DFT results

Compound & Symmetry & Method & E$_{mix}$ (ref. GaP and GaSb, both F$\bar{4}$3m) [meV/atom] \\
\hline
ordered GaSb$_{0.5}$P$_{0.5}$ & P$\bar{4}$m2 & PBEsol & 72.13 \\